Computed values

Calculations on one HF molecule in glassy GeSe2 (most favorable site in one cell, center to nearest glass atom 3.08 Å before insertion, shortest contact after insertion 2.29 Å for H–Se) with PBE0-D3(BJ) on r²SCAN+rVV10 geometries (remark: not checked against measurements; a learned potential made the glass) yield an incorporation energy relative to the isolated gas species (negative if bound) of -0.39 eV. Calculations on gaseous ScH(NEtMe)2 (name: bis(ethylmethylamido)hydridoscandium) with ωB97X-D3(BJ) yield a Sc–H distance (center to ligand) of 1.868 Å, a Sc–N distance (center to ligand) of 1.981 Å, a H–Sc–N angle of 117 deg and a nitrogen–scandium–nitrogen angle of 125 deg.